compound	space group	method	remark	net spin moment [μB per atom]
AcRhO3	Pnma	DFT-r2SCAN	-	0.0
cubic Sc3CdO	Pm-3m	DFT-r2SCAN	-	0.0
monoclinic AgZnF5	C2/c	r2SCANh	-	0.0
monoclinic SrTh4V6O24	C2	r2SCAN+U	-	0.0
SrS2O6	R-3	DFT-r2SCAN	-	0.0
Mg3MoN4	P-43m	DFT-r2SCAN	-	0.0
Cs4Te3S3	P1	r2SCAN+rVV10	-	0.0
hexagonal Cr2NbN3	P63/mmc	DFT-r2SCAN	-	0.0
tetragonal AuGaTe2	P42/mbc	r2SCAN+rVV10	-	0.0
hexagonal TmMgGa	P-62m	DFT-r2SCAN	4f moments left out	0.0
cubic In4O6F	P-43m	r2SCAN+rVV10	-	0.1
orthorhombic CsRb2Ta3O6(BO3)2	Amm2	DFT-r2SCAN	-	0.0
aragonite CaCO3	Pnma	DFT-r2SCAN	-	0.0
tetragonal Ta3WSe2	P4mm	DFT-r2SCAN	-	0.0
orthorhombic rhodium vanadate	Pnc2	r2SCAN+U	-	0.0
monoclinic Cu3Zn2Ga	P2/c	DFT-r2SCAN	-	0.0
monoclinic Ni7O8	C2/m	r2SCAN+U	-	0.0
cubic Li5Mg2Cu4Ge4	F-43m	r2SCAN+rVV10	-	0.0
tetragonal CdZn3Si4As8	P-4	r2SCANh	-	0.0
tetragonal Cs3RbPb2Ge2	I-42d	r2SCAN+rVV10	-	0.0
tetragonal hafnium monosulfide	I41md	DFT-r2SCAN	-	0.0
Sc4TaNb3O16	Pmm2	DFT-PBEsol	-	0.0
monoclinic Ba3Al6Si2O16	C2	DFT-r2SCAN	-	0.0
trigonal bismuth oxytelluride	P-3m1	DFT-r2SCAN	-	0.0
hexagonal Sc2PdGe3	P63/mmc	DFT-r2SCAN	-	0.0
rhombohedral HoSc2Mn9	R-3m	DFT-r2SCAN	4f moments left out	0.0
rhombohedral TlScSe2	R-3m	DFT-r2SCAN	-	0.0
cubic antiperovskite Sr3SbN	-	DFT-r2SCAN	-	0.0
hexagonal BeBCN3	P63/m	DFT-r2SCAN	-	0.0
CsGe2Br5	P1	HSEsol	-	0.0
monoclinic boron sulfide	Cc	DFT-r2SCAN	-	0.0
rhombohedral ZrTaN3	R-3	HSE06+D3	-	0.0